First-principles data

MgMnP (space group P4/nmm) / HSEsol / N(E) within ~0.4 eV of E_F: 0.155 states/eV per atom / spin polarization near E_F: -79.97 % / largest local spin magnetic moment μ_spin: 3.903 μB
Mg5ZnO6 (space group P-4m2) / r2SCAN / cell volume per atom: 14.4 Å3/atom
Zn2In2S5, neutral In vacancy (4-fold site) in a sheet, 36-atom cell / PBEsol (remark: doubtful) / WF: 6.79 eV
V-Cr-Os-Ru compound V6CrOs4Ru (space group #44) / PET-OMat-S (machine-learned potential) / Hill shear modulus: 114.3 GPa / Hill Young's modulus E_H: 299.6 GPa / highest phonon frequency at q = 0 for the cell used in the calculation: 299.3 cm-1 / enthalpy of mixing ΔH_mix from the Immm end members V6CrRu5 and V6CrOs5: -4.624 meV/atom / polycrystalline Poisson's ratio ν (Hill average): 0.310 / longitudinal wave velocity of the polycrystalline aggregate: 5.770 km/s
lanthanum palladium antimonide (LaPdSb2), (100)-oriented film, ≈9 Å thick, Sb → As substitution at the outermost Sb sites / rev-vdW-DF2 / N(E) within ~0.2 eV of E_F: 0.577 states/eV per atom
orthorhombic beryllium silicon nitride (space group #33), Cr_{Si}, on 1 of 8 sublattice sites / SOGGA / total magnetization of the cell: 1.999 μB / largest local spin magnetic moment μ_spin: 1.835 μB
WC-type ZrSe (11-20) surface, 15.9 Å thick film / MS-PBEl (remark: doubtful: the gap is so narrow that the bands may be crossed or inverted) / calculated E_g: 0.10 eV
MgCd6ZnSe8 (space group P-42m), S substituting for Se (next to 3 Cd and 1 Mg), 1 in 16 / DD-r²SCANH / calculated largest energy gap near the Fermi level: 2.264 eV / calculated ε(lowest unoccupied) − ε(highest occupied): 2.264 eV
Hf-Ni-Ga compound HfNi2Ga (space group #225), (110)-oriented surface, 8.5 Å thick film / HSE06 / N(E) within ~0.2 eV of E_F: 0.312 states/eV per atom
YPd3Au4 (space group Immm), (010) surface, 10.3 Å film / GAM (remark: doubtful: it includes the strain energy of another functional's geometry) / surface energy per unit area: 0.97 J/m^2
RbTlIn2I3Cl (space group #6) / HSE06 (remark: doubtful: the cell and its end members may not have kept one structure) / enthalpy of mixing ΔH_mix from the P2/m end members RbTlIn2I4 and RbTlIn2Cl4: 15.11 meV/atom
TiNi2Cu (space group Pmmn), (100) surface, 6.3 Å film / optPBE-vdW / N(E) within ~0.2 eV of E_F: 0.422 states/eV per atom
Ag2GeS2Te (space group #36) / PET-OMat-S (machine-learned potential) / Hill shear modulus: 14.16 GPa / Hill Young's modulus E_H: 38.52 GPa / highest phonon frequency at q = 0 for the cell used in the calculation: 364.9 cm-1 / polycrystalline Poisson's ratio ν (Hill average): 0.360 / longitudinal wave velocity of the polycrystalline aggregate: 3.551 km/s / transverse elastic wave velocity in the polycrystal: 1.659 km/s
Ta-Rh-Zn compound TaRh2Zn (space group #139), Cu_{Rh}, on 1 of 16 sublattice sites / PBEsol / N(E) within ~0.4 eV of E_F: 0.384 states/eV per atom
calcium iron cobalt carbide (CaFeCoC2) (space group #119), (100)-oriented surface, 8.5 Å thick film / HSE06 / calculated E_g: 0.00 eV
In3GeO6 (space group #36) / r²SCAN+SOC / N(E) within ~0.4 eV of E_F: 0.107 states/eV per atom
wurtzite InSb (space group P63mc), Pd substituting for In, 25% Pd / r2SCAN / calculated ε(lowest unoccupied) − ε(highest occupied): 0.000 eV
Y2Sc4Sn3O2 (space group I4/mmm), As substituting for Sn (8-fold site), 1 in 9 / r²SCAN+SOC / N(E) within ~0.4 eV of E_F: 0.520 states/eV per atom
Cd2Sn2AsSb3 (space group C2) / r2SCAN / a: 14.18 Å / b-axis length: 6.496 Å / unit-cell parameter c: 6.456 Å
Cu3SiTe4 (space group #121), Li_{Cu} (site 2 of 2), on 1 of 12 sublattice sites / SevenNet-0 (machine-learned potential) / substitution energy E_sub: -1.08 eV
Mo-Ru-Ni compound Mo2Ru3Ni (space group #187), (11-20)-oriented surface, 8.2 Å thick film / PBEsol / magnetic moment: 0.05 μB per atom
Sc3InSi4O14 (space group #166) / r2SCAN / Hill shear modulus: 148.3 GPa / Hill Young's modulus E_H: 375.2 GPa / polycrystalline Poisson's ratio ν (Hill average): 0.265 / longitudinal wave velocity of the polycrystalline aggregate: 9.851 km/s / transverse elastic wave velocity in the polycrystal: 5.572 km/s / θ_D from the mean sound velocity: 878.6 K
WRh3 (space group P63/mmc), La substituting for W, 1 in 6 / PBEsol / N(E) within ~0.4 eV of E_F: 0.714 states/eV per atom
hafnium tungsten carbide (Hf3WC4) (space group #12) / PBEsol / N(E) within ~0.2 eV of E_F: 0.286 states/eV per atom / Hill shear modulus: 210.0 GPa / Hill Young's modulus E_H: 505.9 GPa / polycrystalline Poisson's ratio ν (Hill average): 0.204 / longitudinal wave velocity of the polycrystalline aggregate: 6.411 km/s / transverse elastic wave velocity in the polycrystal: 3.909 km/s
ScPd2Cu (space group I4/mmm), (100) surface, 4.0 Å film / PBEsol / N(E) within ~0.2 eV of E_F: 0.615 states/eV per atom
Ti-Cu-Sn compound TiCuSn4 (space group #124) / PBEsol / N(E) within ~0.4 eV of E_F: 0.625 states/eV per atom
Mn-Cu-Al compound MnCu3Al6 (space group #156), Hg_{Al} (site 3 of 6), on 1 of 24 sublattice sites / rev-vdW-DF2 / N(E) within ~0.4 eV of E_F: 0.374 states/eV per atom / spin polarization near E_F: -35.82 % / largest local spin magnetic moment μ_spin: 1.490 μB
Zr-Sn compound Zr2Sn (space group #62), (001)-oriented surface, 18.2 Å thick film / HSE06 / N(E) within ~0.2 eV of E_F: 0.595 states/eV per atom
Ta3NbCo8Ga4 (space group Pm-3m) / PBEsol / N(E) within ~0.4 eV of E_F: 0.553 states/eV per atom / spin polarization near E_F: -3.72 % / largest local spin magnetic moment μ_spin: 0.962 μB / MAE per atom (> 0 for easy axis): 0.000 meV/atom / magnetocrystalline anisotropy energy density (positive for an easy axis): 0.000 MJ/m³ / orbital contribution to the magnetic moment of the most magnetic element: 0.050 μB
yttrium lutetium sulfide (YLuS3) (space group #63) / HSE06 / formation enthalpy: -2.30 eV/atom
zirconium niobium molybdenum nitride (ZrNbMoN3) (space group #164), H_{i}^{0}, 48-atom cell, chemical potentials of the pure elements / r2SCAN / defect formation energy: 0.38 eV
Al4N3P (space group Pm) / DD-r²SCANH / calculated largest energy gap near the Fermi level: 1.981 eV / calculated ε(lowest unoccupied) − ε(highest occupied): 1.981 eV